Crystal; Symmetry; Case; Theory; Remark; Result
C; -; O_C center in a sheet, 1 in 32; HSE06; -; calculated gap between filled and empty levels 0.809 eV
Hg8S3Se3Te2; P3m1; -; LDA; -; calculated gap between filled and empty levels 0.000 eV
Ge2S3Se; -; sheet; PBEsol; -; calculated gap between filled and empty levels 0.144 eV
GeSi2; Cm; P_Si center (site 5 of 8), 12.5% P; PBE; -; calculated gap between filled and empty levels 0.000 eV
TeSe5; C2; Sb substituting for Se (site 3 of 3), 20% Sb; PBE+D3(BJ); -; calculated gap between filled and empty levels 0.000 eV
Ge7Si5; P3m1; Bi_Si center (site 4 of 5), 1 in 15; HSE03; doubtful: the step to a band edge, which was taken from another method's bands, may not hold here; calculated gap between filled and empty levels 0.000 eV
cubic InN; -; neutral N_i center, 32-atom cell; PBEsol; doubtful: the moment doesn't fit the electron count, so bands are partly filled on this k-mesh; calculated gap between filled and empty levels 0.000 eV
Cs2RbTaO8; I-42m; As substituting for O (7-fold site), 1 in 16; HSE06+D3(BJ); -; "calculated gap between filled and empty levels 2.152 eV; net spin moment of the cell 1 μB; largest spin moment on one atom 0.134 μB"
Ge4Se3S; -; As substituting for S in a sheet, 1 in 4; HSE06; doubtful: the step to a band edge, which was taken from another method's bands, may not hold here; calculated gap between filled and empty levels 0.000 eV
NbTaK2O6; Fm-3m; Ru_Ta center, 1 in 4; PBE0@PBE; -; "calculated gap between filled and empty levels 2.684 eV; net spin moment of the cell 3.004 μB; largest spin moment on one atom 1.767 μB"
Pt2NaSe3; P63mc; neutral V_Pt center (4-fold site), 24-atom cell; PBEsol; -; calculated gap between filled and empty levels 0.141 eV
SnTiS4; P-3m1; As_S center (next to 3 Ti), 6.25% As; MS2; -; calculated gap between filled and empty levels 0.000 eV
RbCuTe; P4/nmm; Zn substituting for Cu, under +1% of biaxial strain in the (001) plane, 25% Zn; PBE; -; calculated gap between filled and empty levels 0.000 eV
GaInAsSb; P3m1; neutral V_As center (next to 1 Ga and 3 In), 32-atom cell; HSE06; -; calculated gap between filled and empty levels 0.000 eV
Hg3Cd2Se2Te3; Cm; Sb_Se center (next to 3 Cd and 1 Hg), 1 in 6; PBE; -; calculated gap between filled and empty levels 0.000 eV
AlGa4In3As8; Pm; neutral Al_Ga center (site 4 of 4), 32-atom cell; PBE; -; calculated gap between filled and empty levels 0.000 eV
SnPbSe2; R-3m; -; rSCAN; -; calculated gap between filled and empty levels 0.086 eV
GeSi3; C2; neutral V_Si center (next to 4 Si), 24-atom cell; PBEsol; -; calculated gap between filled and empty levels 0.000 eV
Sn2Si3Ge5; Cm; -; optB86b-vdW; -; calculated gap between filled and empty levels 0.047 eV
H2FeSO5; C2/c; neutral V_O center (3-fold site), 36-atom cell; PBE0; -; "calculated gap between filled and empty levels 3.806 eV; net spin moment of the cell 16 μB; largest spin moment on one atom 3.696 μB"
CoAs2; P-1; neutral As-on-Co antisite, 36-atom cell; PBEsol; -; calculated gap between filled and empty levels 0.018 eV
Bi2AlGa; P-4m2; -; PBEsol+D3(BJ); -; calculated gap between filled and empty levels 0.000 eV
Ge3Si5; R3m; neutral Ge vacancy (site 3 of 3), 32-atom cell; PBE; -; calculated gap between filled and empty levels 0.000 eV
AlB2N3; Imm2; C_N center (4-fold site), 1 in 15; PBE0@PBE; -; "calculated gap between filled and empty levels 2.514 eV; net spin moment of the cell 1 μB; largest spin moment on one atom 0.204 μB"